Within HSE06, MgCu₂GeTe₄ (I4̄2m, No. 121) (temperature: 600) is found to have a lattice thermal conductivity along c at 600 K by the Boltzmann equation in HSE06 of 2.16 W/(m K).
Sr₅P₈ (C2/m, No. 12) (temperature: 600) was studied in HSE06, where its lattice thermal conductivity along c at 600 K by the Boltzmann equation in HSE06 equals 1.17 W/(m K).
HfSrO₃ (Pnma, No. 62) (temperature: 600) was studied in HSE06, where its lattice thermal conductivity along c at 600 K by the Boltzmann equation in HSE06 equals 2.47 W/(m K).